First-principles data

| compound | space group | system | functional | remark | result |
|---|---|---|---|---|---|
| baddeleyite-type HfO2 | - | substitutional Nb impurity at the Hf site, spin state with total moment 0 μB for defect charge +1 and 1 μB for defect charge 0 | HSE | such values missed their lab check | relaxation energy (charge +1, from the geometry of charge 0) 0.92 eV; Huang Rhys factor (charge +1, from the geometry of charge 0) 15; effective phonon energy (charge +1, along the +1/0 configuration coordinate) 55 meV; relaxation energy (charge 0, from the geometry of charge +1) 0.93 eV; Huang Rhys factor (charge 0, from the geometry of charge +1) 16; effective phonon energy (charge 0, along the +1/0 configuration coordinate) 53 meV |
| 4H-SiC | P63mc | Ga on Si's site next to a vacancy of C, on the hexagonal site of Si and the quasi-cubic site of C, net spin 1 μB at charge 0 and 0 μB at charge -1, in a metastable form at charge 0 | DD-r2SCAN | a lower electronic state was found; such values missed their lab check | relaxation energy (charge 0, from the geometry of charge -1) 0.67 eV; Huang Rhys factor (charge 0, from the geometry of charge -1) 20; effective phonon energy (charge 0, along the 0/-1 configuration coordinate) 30 meV; relaxation energy (charge -1, from the geometry of charge 0) 0.61 eV; Huang Rhys factor (charge -1, from the geometry of charge 0) 16; effective phonon energy (charge -1, along the 0/-1 configuration coordinate) 35 meV |
| β-Si3N4 | - | substitutional Nb impurity at the Si site, spin state with total moment 1 μB for defect charge 0 and 2 μB for defect charge -1 | HISS | such values missed their lab check | relaxation energy (charge 0, from the geometry of charge -1) 0.87 eV; Huang Rhys factor (charge 0, from the geometry of charge -1) 19; effective phonon energy (charge 0, along the 0/-1 configuration coordinate) 39 meV; relaxation energy (charge -1, from the geometry of charge 0) 0.88 eV; Huang Rhys factor (charge -1, from the geometry of charge 0) 18; effective phonon energy (charge -1, along the 0/-1 configuration coordinate) 40 meV |
| InGaZnO4 | P2/m, #10 | substitutional P impurity at the O site, ordered cations, at the O site with nearest neighbours 3 In + 1 Zn (d_avg = 2.12 Å), spin moment 1 μB in the +6 charge state and 0 μB in the +5 charge state | DD-r2SCAN | it has rearranged away from the named sites; one charge is never the lowest (negative U); an unsure charge correction; such values missed their lab check | relaxation energy (charge +6, from the geometry of charge +5) 1.06 eV; Huang Rhys factor (charge +6, from the geometry of charge +5) 42; effective phonon energy (charge +6, along the +6/+5 configuration coordinate) 21 meV; relaxation energy (charge +5, from the geometry of charge +6) 1.06 eV; Huang Rhys factor (charge +5, from the geometry of charge +6) 43; effective phonon energy (charge +5, along the +6/+5 configuration coordinate) 21 meV |